{"compound": "alpha-Al₂O₃", "space_group": "R3̄c, no. 167", "system": "F replacing O next to Ga replacing Al, q = +1", "method": "r2SCAN meta-GGA", "remark": "such values missed their lab check, which had only other elements", "initial-state ΔBE(Al 2p) vs. defect-free crystal (single atom at r = 2.2 Å from defect center) [eV]": 0.74, "initial-state ΔBE(Al 2p) vs. defect-free crystal (single atom at r = 2.3 Å from defect center) [eV]": 0.67, "initial-state ΔBE(Al 2p) vs. defect-free crystal (single atom at r = 2.8 Å from defect center) [eV]": 0.70}
{"compound": "AlN", "system": "Zn replacing Al, q = -1", "method": "r2SCAN meta-GGA", "remark": "such values missed their lab check, which had only other elements", "initial-state Al 2p core-level binding-energy shift relative to the perfect crystal, averaged over 12 atoms 3.1 Å from the defect center [eV]": -0.61}